Pt₃Cu₃Co₂ (Pm) by HSE06 hybrid DFT -> density of states within about 0.2 eV of the Fermi level 0.317 states/eV per atom, spin polarisation near the Fermi level -19.24 %, largest spin moment on one atom 2.416 μB
InB₃N₂Sb₂ (Pmm2) by TM -> density of states within about 0.2 eV of the Fermi level 0.120 states/eV per atom
TiMnAs (P-62m) by DFT-LDA -> density of states within about 0.2 eV of the Fermi level 0.767 states/eV per atom, spin polarisation near the Fermi level 6.38 %, largest spin moment on one atom 0.311 μB
TiFe3Al2 (P4/mmm), -3.6% biaxial strain in the (001) plane by MN15-L (remark: doubtful) -> density of states within about 0.2 eV of the Fermi level 0.818 states/eV per atom, spin polarisation near the Fermi level -66.93 %, largest spin moment on one atom 2.506 μB
YP (Cmcm) by SCAN -> density of states within about 0.2 eV of the Fermi level 0.056 states/eV per atom
Sn₂WS₆ (C2/m), keeping the WV₂S₆ lattice by HLE17 -> density of states within about 0.2 eV of the Fermi level 0.502 states/eV per atom
Zr₅B₄ (R3̄m) by r2SCAN meta-GGA -> density of states within about 0.2 eV of the Fermi level 0.663 states/eV per atom
MnP-type IrSi (Pnma), uniaxially strained by +4.5% along [010] by N12-SX -> density of states within about 0.2 eV of the Fermi level 0.394 states/eV per atom
TaPd3 (Pmmn) by DFT-LDA -> density of states within about 0.2 eV of the Fermi level 0.526 states/eV per atom
MoTi₅ (P3̄m1) by r2SCAN meta-GGA -> density of states within about 0.2 eV of the Fermi level 1.807 states/eV per atom
TaPd (P4/nmm), +3% biaxial strain in the (001) plane by OFR2 -> density of states within about 0.2 eV of the Fermi level 0.569 states/eV per atom, mean Fermi velocity 4.262 10⁵ m/s, energy relative to the unstrained cell 27.60 meV/atom, mean in-plane stress, positive in tension 8.949 GPa
CaLaRu4Ge4 (P4/mmm), on the lattice of CaLaCo4Ge4 by HSE03 -> density of states within about 0.2 eV of the Fermi level 0.552 states/eV per atom
MoVS₂Se₂ (R3m), (0001) plane strained biaxially by -2.4%, remaining dimensions unchanged by rev-vdW-DF2 -> density of states within about 0.2 eV of the Fermi level 0.320 states/eV per atom, spin polarisation near the Fermi level -19.27 %, largest spin moment on one atom 0.640 μB, energy relative to the unstrained cell 16.14 meV/atom, mean in-plane stress, positive in tension -5.863 GPa
SbSO (I4/mmm) by rSCAN -> density of states within about 0.2 eV of the Fermi level 0.065 states/eV per atom
ZrU₂ (P6/mmm) by LAK -> density of states within about 0.2 eV of the Fermi level 1.848 states/eV per atom, mean Fermi velocity 1.975 10⁵ m/s
MgSn2Bi2 (R-3m) by LDA (VWN) -> density of states within about 0.2 eV of the Fermi level 0.348 states/eV per atom